{"compound": "diamond cubic Si", "space_group": "Fd-3m", "system": "Au on Si's site next to In on Si's site, charge -1, spin 1/2, about Cs symmetry, nucleus: Si with 3 Si at 2.33 to 2.36 Å and 1 In at 2.54 Å, 4.57 Å from the atom with the most spin, mean of 2 alike", "method": "DD-PBE0 on HSE06 geometries", "remark": "the isotropic part lacks core polarization", "A_iso(²⁹Si) [MHz]": -9.83, "²⁹Si dipolar hyperfine coupling T (A∥ = a_iso + 2T) [MHz]": -4.08}